Calculated properties

formula & space group & functional & energy above the convex hull [meV atom⁻¹] & cohesive energy of the solid [eV per atom] & density [g cm⁻³] & DFT+SOC formation energy [eV per atom] \\
\hline
Se6 Sn1 Te2 & C2/m & r²SCAN+rVV10 & 14 & 2.89 & 5.72 & -0.134 \\